First-principles data

amorphous InGaZnO₄, O atom (bonded to 1 In and 2 Ga at 1.83 to 2.24 Å), defect-free, quenched sample 8 by r2SCAN meta-GGA (remark: such values missed their lab check; a learned potential made the glass) -> ¹⁷O quadrupole coupling constant (C_Q) 4.66 MHz, η (EFG) 0.32
pristine molybdenum (110) substrate, Ru atom (in C8H10O2Ru; bonded to 6 C, and to 3 Mo of the surface) of the adsorbed product of the step Ru(dmbd)(CO)3 → Ru(dmbd)(CO)2* + CO* (dmbd = 2,3-dimethylbutadiene), coverage 0.89 per nm² by RPBE ΔSCF on r²SCAN+rVV10 geometries (remark: its lab check passed, but had no case like this; its calibration, in a metal, may not carry over; the product may have lower forms; less sure for a transition metal in a compound) -> Fermi-referenced Ru 3d5/2 XPS binding energy calibrated to a single measured peak 280.25 eV
surface vacancy V_Sc on L1_2-structured Al₃Sc(100) with both Al and Sc in the top layer, ideal cut, lowest-energy termination by DFT (PBEsol) (remark: the same calculation in r2SCAN missed its lab check on pure metals' adatoms) -> migration barrier 2.26 eV, Arrhenius activation energy for diffusion (formation + migration), stoichiometric material at 300 °C 2.82 eV
Br atom loss from gaseous CHBrI₂ to form CHI₂ by B2GP-PLYP-D3(BJ)//ωB97X-D3(BJ) (remark: not checked against measurements) -> BDE at 0 K 2.48 eV
amorphous In-Zn mixed oxide with a molar In-to-Zn ratio of 1:3, In atom (with a share of the trapped electrons; neighbours O at 2.14, 2.17, 2.19 and 2.36 Å; nearest metal Zn at 2.94 Å; 1.86 Å from the defect) at an O vacancy (charge 0; the missing O was bonded to 1 In and 3 Zn; nearest metals Zn at 1.6 Å, Zn at 1.8 Å, In at 1.9 Å, Zn at 3.1 Å and Zn at 3.2 Å) by r2SCAN meta-GGA (remark: not checked against measurements; a learned potential made the glass; it may ionize in a larger cell; with the core hole its sign may differ) -> initial-state chemical shift of the In 1s binding energy from its mean in the defect-free film 0.21 eV, change in the atom's initial-state In 1s binding energy on introducing the defect 0.19 eV
substitutional B at the Si site 1.9 Å below the Co/Si-terminated CoSi₂(110) surface by rev-vdW-DF2 (remark: this method missed its lab check on pure metals) -> substitution energy E_sub with BH₃ gas minus 3/2 H₂ as the B reservoir and solid Si as the Si reservoir 0.04 eV, E_segr from a like site at 3.8 Å depth to this site (negative if exothermic) -0.28 eV
gas-phase reaction ReO3(OiPr) → ReO3H + Me2CO by ωB97M-V//PBE0-D3(BJ) (remark: not checked against measurements) -> ΔH(298 K) of reaction 118.3 kJ/mol, ΔG (298 K, 1 bar) 67 kJ/mol, ΔG (500 K, 1 bar) 31 kJ/mol, ΔG (700 K, 1 bar) -5 kJ/mol
OsScB₂ (Pnma, #62), r2SCAN structure, axes b < a < c by r²SCAN with spin–orbit coupling + Boltzmann transport with a constant mean free path (remark: the same calculation in r2SCAN missed its lab check) -> apparent carrier density 1/(e·abs(⟨RH⟩)) at 295 K 1.87 ×10²² cm⁻³, 295 K Hall mobility per nm of MFP 0.825 cm²/(V s)
an isolated pair of neutral Si and I atoms, lowest electronic state found, relative to the separate atoms by scalar-relativistic CCSD(T) (remark: not checked against measurements) -> interaction energy at a separation of 1.6 Å 11.68 eV, interaction energy at a separation of 1.8 Å 2.959 eV, interaction energy at a separation of 2 Å -1.017 eV, interaction energy at a separation of 2.2 Å -2.623 eV
clean Si(001)-2×1, band of the wag of SiH2 bonded to Si (mixed with the wag of H bonded to two Si; one mode per cell) at the reacting site after the step Si2H6(g) → Si2H5* + H* (at the two atoms of one dimer (bare Si and bare Si)), 2.4 nm² cell by DFT (PBEsol) (remark: not checked against measurements; the product may have lower forms; rough, from few k-points) -> integrated IR absorption intensity per cell, summed over both in-plane polarisations 230 km/mol
magnesium- and fluorine-doped TiO₂ of the α-PbO₂ type (1 Mg in place of titanium and 2 F in place of oxygen in 8 formula units), lowest arrangement found, stress-free by r²SCAN+rVV10 (remark: this method missed its lab check; these methods wrongly put other TiO2 phases below rutile; the α-PbO2-type cell's phonons weren't tested) -> E_rel (rutile reference) -3.9 meV per formula unit
HCN on CN-precovered Ir(111) (6.8 CN/nm²), 1.03 nm² cell by rev-vdW-DF2 (remark: the search may have missed a lower arrangement of the layer) -> Bader charge on the adsorbate (net) 0.13 e, work function shift upon adsorption -0.62 eV, highest harmonic vibrational frequency of the adsorbate 3345 1/cm
dissociative ionization of gas-phase CoCl₂(AsH₃) by electron impact to give CoCl(AsH₃)⁺ + Cl + 2e⁻ by CCSD(T)//ωB97X-D3(BJ) (remark: not checked against measurements) -> thermochemical onset at 0 K 11.12 eV
interstitial O in amorphous In-Ga-Zn oxide (In:Ga:Zn = 3:1:1), at a site where it rests at charge 0 as a peroxide ion, with O bonded to In at 2.16 Å, In at 2.26 Å, In at 2.42 Å, and O bonded to In at 2.23 Å, In at 2.30 Å, In at 2.35 Å, Fermi level at the conduction band minimum, against ½O2 by DD-PBE0 (remark: a learned potential made the glass; not checked against measurements, and a related check on crystals missed; a single hole may be bound too weakly; one site in one model) -> E_f (q = -1) 0.33 eV
gaseous TaCl2(OH), name: dichloro(hydroxo)tantalum by ωB97X-D3(BJ) (remark: a ground state's spin is unsure) -> energy of zero-point vibrations 0.395 eV, ω_min (harmonic) 87 1/cm, maximum harmonic vibrational wavenumber 4003 1/cm
ligand-exchange pathway from HfF₄ + Zn(C₂H₅)₂ to Hf(C₂H₅)F₃ + Zn(C₂H₅)F in the gas phase by r²SCAN-D4//ωB97X-D3(BJ) (remark: not checked against measurements) -> molar reaction enthalpy ΔrH at T = 298 K 99.1 kJ/mol
pristine (0001) facet of Co, ordered monolayer of the alcohol C4H10O (R-OH → RO* + ½ H2, R = butyl), 5.44 molecules per nm², 2 per cell by rev-vdW-DF2 (remark: this kind of calculation missed its lab check; such tilts were far too large) -> avg. tail tilt vs. surface normal 28 degrees
amorphous In-Ga mixed oxide with a molar In-to-Ga ratio of 1:2, O atom (bonded to 2 In and 2 Ga at 1.92 to 2.23 Å), defect-free, quenched sample 2 by r2SCAN meta-GGA (remark: such values missed their lab check; a learned potential made the glass) -> ¹⁷O quadrupole coupling constant (C_Q) 1.47 MHz, η (EFG) 0.58
aqueous conversion of [VO2(C4H4O6)(H2O)]⁻ (distorted trigonal bipyramidal, singlet, ligand bound by 1 alcohol O and 1 carboxyl O, protonated at alcohol O and carboxyl O) to [VO(C4H3O6)(OH)(H2O)]⁻ (octahedral, singlet, ligand bound by 1 alcohol O and 2 carboxyl O, protonated at alcohol O), balanced by liquid water; ligand, in any protonation state: L-tartrate by LC-ωPBE-D3(BJ)/SMD//B3LYP-D4 with no outer waters (remark: not checked against measurements) -> standard Gibbs free energy change at 25 °C 16.0 kJ/mol
reaction Ir(CH3C(O)CHC(CH2)O)(acac)* → Ir(acac)* + CH3C(O)CHC(CH2)O* on Si-terminated IrSi(011) (axes b < a < c), acac: acetylacetonate by harmonic transition-state theory on optB88-vdW//rev-vdW-DF2 (remark: the same calculation in rev-vdW-DF2 missed its lab check on barriers; the barrier may be too low, as DFT didn't follow the whole path; the barrier may be far too high, as the path may not begin at the reactant's lowest pose) -> 200 °C forward rate constant, log10(k/s⁻¹) 5.1, 300 °C forward rate constant, log10(k/s⁻¹) 6.9, 400 °C forward rate constant, log10(k/s⁻¹) 8.1, lg(k_rev/s⁻¹) at 300 °C, site-normalised, unit coverages 1.9
H-terminated Si₀.₅Ge₀.₅(100)-(2×1) (one H per dimer atom), C atom (in C3H7O2; bonded to H, 2 O and C) of reacted EtCOOH (turned into C3H7O2 (with H from the slab, on Si)), coverage 0.82 per nm² by r²SCAN on r²SCAN+rVV10 geometries (remark: one random arrangement of the alloy; other products may be lower) -> net Bader charge of the carbon atom in the ground state 1.08 e, C Bader charge (core-hole state, incl. hole charge) -0.05 e, core-hole-induced increase in the adsorbate's Bader electron count (overestimates CT) 0.17
bare TiN(100), reaction Ru(tmm)(CO)3 → Ru(tmm)(CO)2* + CO* (Ru(tmm)(CO)3 = tricarbonyl(trimethylenemethane)ruthenium) at a full inhibitor layer of benzenethiol (bound by PhSH → C6H5S* + ½ H2; 2.8 per nm²), 1.78 nm² cell by r²SCAN+rVV10 (remark: not checked against measurements; a higher saddle may lie on the way; from a constrained structure, not a true saddle; its electronic state is in doubt; other bonds change too) -> activation barrier relative to the adsorbed state 1.30 eV
aqueous-phase Si–O bond cleavage by H2O in a Si(CH₃)₃-OSiH₃ cluster model of low-k organosilicate glass, 3 further explicit waters, in pure water, direct path with no adduct by r²SCAN-D4/SMD//B3LYP-D4 (remark: this method missed its lab check) -> effective activation Gibbs energy at 25 °C (maximum rise above the lowest preceding minimum, reactants included) 139.8 kJ/mol, common logarithm of the transition-state theory (TST) rate per bond per second in pure water at 25 °C -11.7
gas-phase reaction CrO2(NH2)2 → CrO2(NH2) + NH2 by PBE0-D3(BJ) (remark: not checked against measurements) -> BDE at 298 K 251.3 kJ/mol, reaction entropy ΔSr (298 K, 1 bar) 161 J/(mol K)
clean wurtzite ZnO(101̄0) surface, reaction ZnCl2* + PMe3(g) → ZnCl2(PMe3)* at a top Zn atom (originally bonded to 3 O), 1.34 nm² cell by RPBE//r²SCAN+rVV10 (remark: not checked against measurements; a state may be metastable) -> ΔE_uptake of the ligand -0.71 eV
orthorhombic antipolar ZrO₂ (space group No. 61, Pbca) containing aluminum on 6.25% of its cation sites and charge-balancing oxygen vacancies on 1.56% of its O sites, stress-free, one quasi-random Zr30Al2O63 cell by r2SCAN meta-GGA (remark: not checked against measurements) -> relative energy (polar Pca2_1 phase = 0) 13.0 meV per formula unit
the aqueous cleavage of the Si-H bond of SiH(SiH3)2-H (a cluster model of silicon) by water (helped by H3PO4), 3 further explicit waters, etchant at 1 mol/L, direct path with no adduct by DLPNO-CCSD(T)/CBS//B3LYP-D4 plus ωB97M-V/SMD solvation (remark: this method missed its lab check) -> effective activation Gibbs energy at 25 °C (maximum rise above the lowest preceding minimum, reactants included) 151.4 kJ/mol, common logarithm of the transition-state theory (TST) rate per bond per second in 1 molar etchant at 25 °C -13.7
α-cristobalite SiO₂(101) surface with 4.9 single silanol groups per nm², O atom (in C6H21HfN3O4Ta; bonded to H and Ta; donating an H bond to O; one of 3 alike) of the adsorbed product of the step Ta-O-H* + Hf(NMe2)4 → Ta-O-Hf(NMe2)3* + HNMe2 (earlier: TaCl5 binds at O-H and loses Cl as HCl, then H2O replaces the grafted group's Cl with OH, releasing HCl (four times)), coverage 0.61 per nm² by HSE06 ΔSCF on r²SCAN+rVV10 geometries (remark: not checked against measurements; the product may have lower forms) -> O 1s CLS relative to O coordinated to 2 H in an isolated H₂O molecule -3.12 eV
bare NiSi(010), in the setting Pnma, whose b is the shortest axis, Cl atom (in Cl3Si; bonded to Si, and to Ni of the surface) of reacted SiCl4 (split into Cl3Si (on Ni and Si) and Cl (on Si)), coverage 0.89 per nm² by RPBE ΔSCF on r²SCAN+rVV10 geometries (remark: not checked against measurements; the thin slab distorts; the surface is metastable, as it has a lower form; other products may be lower) -> ΔBE(Cl 2p3/2) vs. Cl bonded to Si in SiCl₄(g) (adsorbate-free surface work function Φ added) -2.55 eV
NH₂/NH-terminated β-Si₃N₄(0001) with 6.0 NH₂ nm⁻² and 6.0 NH nm⁻², Cl atom (in BCl2; bonded to B; one of 2 alike) of the adsorbed product of the step N-H* + BCl3 → N-BCl2* + HCl, coverage 0.67 per nm² by r²SCAN on r²SCAN+rVV10 geometries (remark: the product may have lower forms) -> net Bader charge of the chlorine atom in the ground state -0.73 e, Cl Bader charge (core-hole state, incl. hole charge) 0.04 e, core-hole-induced increase in the adsorbate's Bader electron count (overestimates CT) 0.19, max–min spread in initial-state Cl 2p3/2 chemical shifts among like atoms 0.18 eV
amorphous Ga-Zn mixed oxide with a molar Ga-to-Zn ratio of 2:1, interstitial H (charge 0; as H on metal; nearest metals Zn at 1.8 Å, Zn at 1.9 Å, Zn at 2.8 Å, Zn at 3.1 Å and Ga at 3.3 Å) by r2SCAN meta-GGA (remark: not checked against measurements; a learned potential made the glass; this form is never the stable one in HSE06) -> root-mean-square width of the entire electron spin resonance spectrum arising from indium, gallium and hydrogen hyperfine interactions 16.9 mT, standard deviation of the full EPR spectrum due to In, Ga and H hyperfine splittings excluding the largest-contributing nucleus 0.8 mT, unpaired-spin participation ratio relative to the cell size (about 170 atoms) 0.030
breakup of the free negative ion AlH(PH₃)⁻ into Al(PH₃) and H⁻ fragments by ωB97M-V//ωB97X-D3(BJ) (remark: not checked against measurements) -> reaction energy for dissociation at 0 K 2.45 eV